Calculated properties

* Ba2Zn (space group C2/m): r2SCAN second-order elastic constant C<sub>46</sub> -0.8 GPa
* C13H14Cl2CoN2 (space group P21/m): r2SCAN+rVV10 electron effective mass m* 11.00 m_0
* CoLa<sub>3</sub>Si<sub>3</sub> (space group P-1, No. 2): r2SCAN silicon 3p occupation number per atom 2.8, centre of gravity of the occupied Si 3p states with respect to the Fermi energy -2.60 eV
* C8H20BiCuI5N (space group P-1): r2SCAN+rVV10 atomic volume 13.6 Å^3/atom
* C<sub>15</sub>H<sub>20</sub>N<sub>2</sub>O (space group Cc, No. 9): r2SCAN+rVV10 enthalpy of formation -0.13 eV atom⁻¹
* Cs3Tl(SeO4)2 (space group P-3m1): r2SCAN energy above hull (E<sub>hull</sub>) 10 meV atom⁻¹, cohesive energy E<sub>c</sub> 3.67 eV atom⁻¹, mass per unit volume 4.94 g/cm³, SOC-corrected formation energy -1.373 eV atom⁻¹
* Pd<sub>4</sub>LaSi<sub>12</sub> (space group Im-3, No. 204): r2SCAN unscreened Drude ħω_p 3.89 eV, lowest bulk plasmon energy 16.80 eV, solar-weighted absorptance of an optically thick sample 38 %, daylight transmission at 10 nm thickness 21 %, average interband ε₂ between 800 and 2500 nm 48
* AlZn<sub>3</sub>Ag<sub>4</sub>Ca<sub>2</sub> (space group P-4m2, No. 115): r2SCAN shear modulus 10.6 GPa, elastic modulus 30.1 GPa, lateral contraction ratio ν 0.42, mass per unit volume 6.02 g/cm³, incompressibility K 63.4 GPa, universal anisotropy index A^U 13
* Sn<sub>2</sub>CdBeAs<sub>4</sub> (space group I-42m, No. 121): r2SCAN+rVV10 tin electric field gradient (V<sub>zz</sub>) -0.39 ×10²¹ V/m², asymmetry parameter η of the Sn EFG tensor 0.00, arsenic electric field gradient (V<sub>zz</sub>) -18.0 ×10²¹ V/m², asymmetry parameter η of the As EFG tensor 0.62, abs(C<sub>Q</sub>) for As 135 MHz, highest-frequency As NQR line 71.8 MHz
* PuNdRb<sub>2</sub>O<sub>6</sub> (space group Fm-3m, No. 225): r2SCAN nearest-neighbour bond length d(Pu–O) 2.01 Å, nearest-neighbour bond length d(Nd–O) 2.36 Å, nearest-neighbour bond length d(Rb–O) 3.10 Å
* BiGaCa<sub>4</sub> (space group C2/c, No. 15): r2SCAN enthalpy of formation -0.62 eV atom⁻¹
* Ru<sub>3</sub>FeSc<sub>2</sub> (space group R-3m, No. 166): r2SCAN bulk modulus B<sub>0</sub> 178 GPa